{"formula": "amorphous InZnO_x (In/Zn = 1/5)", "case": "In atom (bonded to 6 O at 2.14 to 2.47 Å), defect-free, quenched sample 1", "xc": "r2SCAN with semicore states", "remark": "such values missed their lab check, which had only other elements; a learned potential made the glass", "¹¹⁵In C_Q [MHz]": 199}
{"formula": "polar orthorhombic (Pca21) Hf0.5Zr0.5O2 with Y on 6.25% of the cation sites and compensating vacancies on 1.56% of the O sites", "case": "(111) film at +1% biaxial strain, one quasi-random Hf15Zr15Y2O63 cell, uniform polarization reversal with the polar and spacer layers swapping roles", "xc": "HSE06 on r2SCAN+rVV10 geometries", "theoretical VBM–CBM gap (at the transition state) [eV]": 5.23}
{"formula": "reaction Ti(N(CH3)2)2Cp(NH)* → Ti(N(CH3)2)Cp(NH)* + N(CH3)2* on N/Ti-terminated TiN(100)", "xc": "optB88-vdW//rev-vdW-DF2", "remark": "this method puts whole depositions too far uphill", "reaction energy E_rxn, non-interacting separate adsorbates [eV]": -0.64}
{"formula": "silicon-rich a-SiN:H ([H] = 13 at.%, cell composition Si52N56H16)", "case": "reaction Si-N + H2 → Si-H + H-N of one molecule with one Si-N bond, at one 1.85 Å bond picked for a low transition state, with the attacked Si bonded to 4 N, and the leaving N to 3 Si at angles of 110° and 131° to the bond, in the product", "xc": "r2SCAN+rVV10", "remark": "the glass is a bond-switching model", "leaving-group distance d(Si–N_lg) at the attacked Si [Å]": 2.81, "r(Si_attacked–H_mol) for the molecule's attacking atom [Å]": 1.47, "attacking hydrogen–transferred hydrogen separation [Å]": 1.59, "separation between the departing nitrogen and the hydrogen being transferred [Å]": 1.01}
{"formula": "the reaction Mo(C6H6)(CO)3* → Mo(C6H6)(CO)2* + CO* on Mo(110)", "xc": "rev-vdW-DF2", "remark": "it probably has a faster way to split", "stretched Mo-C bond length in the TS geometry (bond breaking) [Å]": 2.65, "imaginary frequency of the transition state (magnitude, rigid slab) [1/cm]": 53, "total net Bader charge of the adsorbed species in the TS geometry [e]": -2.89, "ZPE difference between transition state and initial state [eV]": -0.05}
{"formula": "rutile-structured TiO2 with 1 aluminum substituted for titanium and 1 interstitially incorporated hydrogen per 8 formula units", "case": "lowest arrangement found, (110) film clamped to the lattice of RuO2, space group P1", "xc": "HSE06 on r2SCAN+rVV10 geometries", "remark": "not checked against measurements", "theoretical VBM–CBM gap [eV]": 3.75}
{"formula": "Σ5 (110)/(7-10)[001] asymmetric tilt grain boundary in bcc Ta", "xc": "PBEsol + spin-orbit coupling + Landauer transport", "remark": "the same calculation in r2SCAN missed its lab check; may depend on the cell's size", "Sharvin-corrected specific resistance [fΩ m²]": 0.778, "average probability that an electron coming from the (110) grain is reflected [%]": 57.3, "average probability that an electron coming from the (7-10) grain is reflected [%]": 58.8, "areal Landauer conductance [×10¹⁵ S/m²]": 0.7458}
{"formula": "tetragonal polymorph of HfO2 (P42/nmc) with tellurium replacing 12.5% of the host cations", "case": "stress-free, one quasi-random Hf28Te4O64 cell", "xc": "DFT (PBEsol)", "remark": "not checked against measurements; the tetragonal cell is distorted, and is tetragonal only on average", "pseudocubic lattice parameter, shortest axis [Å]": 5.100, "middle pseudocubic lattice parameter [Å]": 5.127, "max(apc, bpc, cpc) [Å]": 5.253}
{"formula": "ScAuSi", "sg": "No. 187", "case": "r2SCAN structure", "xc": "PBEsol + Boltzmann transport with a constant relaxation time", "remark": "the same calculation in r2SCAN missed its lab check on Hall coefficients for a constant mean free path; a component's sign depends on the scattering that is assumed", "low-field Hall coefficient R0 for H ∥ a at T = 295 K [×10⁻¹⁰ m³/C]": 53.5, "low-field ordinary Hall coeff. (295 K, B ∥ c, n-type negative) [×10⁻¹⁰ m³/C]": 124, "orientation-averaged normal Hall coefficient at 295 K (low field, negative for n-type conduction) [×10⁻¹⁰ m³/C]": 76.9}
{"formula": "bare, unpassivated (0001) surface of the α polymorph of Al2O3", "case": "surface O atom (bonded to 2 Al, and to B of the adsorbate; 0.4 Å above the adsorbate-free surface's top heavy atom) beside intact adsorbed BCl3, coverage 0.73 per nm²", "xc": "PBEsol ΔSCF on r2SCAN+rVV10 geometries", "remark": "its lab check passed, but had no case like this; at best metastable, as a reacted form is lower; a bond of the surface opens", "oxygen 1s ionisation energy referred to the adsorbate-free surface's vacuum level after calibration against a single measured line [eV]": 537.56, "O 1s binding energy shift relative to the substrate peak [eV]": 2.10}
{"formula": "amorphous SiO2 with 4.1 OH/nm²", "case": "band of the wag of CH2 bonded to C and N (mixed with the umbrella of CH3 bonded to C; 2 modes per cell) at the reacting site before the step O-H* + O-Hf(NEtMe)3* → (O)2Hf(NEtMe)2* + HNEtMe (earlier: Hf(NEtMe)4 binds at O-H and loses NEtMe as HNEtMe), 1.5 nm² cell", "xc": "rev-vdW-DF2", "remark": "not checked against measurements; one small patch, and a learned potential made the glass", "infrared band strength per cell for out-of-plane polarisation [km/mol]": 14}
{"formula": "InGaZnO4 quenched into the amorphous state at 270 K ps⁻¹", "case": "Ga atom (with a share of the trapped electrons; neighbours O at 1.84, 1.91 and 1.95 Å; nearest metal Ga at 2.46 Å; 3.04 Å from the defect) at interstitial H (charge -1; as a hydroxyl; nearest metals Zn at 2.6 Å, In at 2.6 Å, In at 2.7 Å, Ga at 3.0 Å and In at 3.4 Å)", "xc": "HSE06 on r2SCAN geometries", "remark": "such values missed their lab check; a learned potential made the glass; metals trap two of the electrons, and in HSE06 such forms are almost never as stable as charge +1", "⁷¹Ga quadrupole coupling constant (C_Q) [MHz]": -31.4, "EFG asymmetry parameter η": 0.29}
{"formula": "nickel monoaluminide", "sg": "No. 221", "case": "Ru at the Ni position", "xc": "RPBE", "remark": "not checked against measurements", "E_f − E_f,min for Ru sites, Ni-rich limit bounded by zero native defect formation energy [eV]": 0.00, "E_f − E_f,min for Ru sites, Al-rich limit bounded by zero native defect formation energy [eV]": 0.00, "ΔEf relative to the most stable Ru site (midpoint chemical potentials) [eV]": 0.00}
{"formula": "iPrOH adsorbed on fluorinated β-Ga2O3(010), with 2.9 terminal F and 8.7 bridging F per nm²", "case": "coverage 0.73 per nm², intact", "xc": "r2SCAN+rVV10", "remark": "the surface is metastable, as it has a lower form; a bond of the surface opens", "E_def,surf [eV]": 1.24, "E(adsorbate in adsorbed geometry) − E(relaxed free adsorbate) [eV]": 0.20, "ΔE_int of the deformed adsorbate and slab [eV]": -3.47, "E_ads,nl (nonlocal dispersion part of the adsorption energy) [eV]": -0.31}
{"formula": "tetragonal polymorph of HfO2 (P42/nmc) with titanium replacing 12.5% of the host cations", "case": "clamped to the polar phase's (001) plane at 0% biaxial strain, in its own lowest orientation, one quasi-random Hf28Ti4O64 cell", "xc": "DFT (LDA)", "remark": "not checked against measurements; the tetragonal cell is distorted, and is tetragonal only on average", "ε∞ (mean)": 5.37}
{"formula": "uncovered (111) face of aluminum", "case": "reacted SiH2Cl2 (split into ClH2Si (on Al) and Cl (on Al)), coverage 0.91 per nm²", "xc": "r2SCAN on r2SCAN+rVV10 geometries", "remark": "other products may be lower", "work function (WF) of the surface with the adsorbed species [eV]": 4.59}